With BEEF-vdW, we obtain for Zr$_{4}$GaSi (I422) a ΔE$_{f}$ of -0.61 eV/atom. With DFT-r2SCAN, we obtain for AgCNTe (Pnnm) a ΔE$_{f}$ of 0.34 eV/atom. With DFT-r2SCAN, we obtain for ordered ZnSe$_{0.5}$Te$_{0.5}$ (P4/mmm) a ΔE$_{f}$ of -0.33 eV/atom. Calculations on In$_{2}$SnTe$_{5}$ (P1) with optPBE-vdW yield a ΔE$_{f}$ of -0.18 eV/atom. Calculations on MgSiO3 (Ibam) with WC (remark: doubtful: it includes the strain energy of another functional's geometry) yield a ΔE$_{f}$ of -2.80 eV/atom. As measured, MgSiO3 (enstatite, Pbca) has a formation enthalpy of -1548.9 kJ/mol (298 K). Calculations on MgLaSn (P4/nmm) with MACE-MPA-0 (machine-learned potential) yield a ΔE$_{f}$ of -0.59 eV/atom. With MACE-MPA-0 (machine-learned potential), we obtain for Rb$_{4}$Pd$_{2}$AsP$_{3}$ (Pm) a ΔE$_{f}$ of -0.53 eV/atom. With r2SCAN+D3(BJ), we obtain for ZnCdAl$_{2}$Br$_{8}$ (P1) a ΔE$_{f}$ of -1.27 eV/atom. With RPA@PBEsol, we obtain for MoMn$_{2}$Al (Fm$\bar{3}$m) (remark: doubtful: it includes the strain energy of another functional's geometry) a ΔE$_{f}$ of -0.10 eV/atom. With SG4, we obtain for Zn$_{2}$SnSe$_{4}$ (I$\bar{4}$2m) a ΔE$_{f}$ of -0.48 eV/atom. With WC, we obtain for Ag$_{2}$PbGeS$_{2}$Se$_{2}$ (C2) (remark: doubtful: it includes the strain energy of another functional's geometry) a ΔE$_{f}$ of -0.27 eV/atom. With optB88-vdW, we obtain for Ca$_{4}$MgTe$_{5}$ (R$\bar{3}$m) (remark: doubtful: it includes the strain energy of another functional's geometry) a ΔE$_{f}$ of -1.57 eV/atom.